When ScAlO3 perovskite (Pnma) (partner: Ni(111)) is calculated with r2SCAN+rVV10, the work of adhesion to Ni(111) (r2SCAN+rVV10) is 1.29 J/m², the r2SCAN+rVV10 wetting ratio with Ni(111) is 0.26 and the r2SCAN+rVV10 interfacial energy with Ni(111) is 3.46 J/m².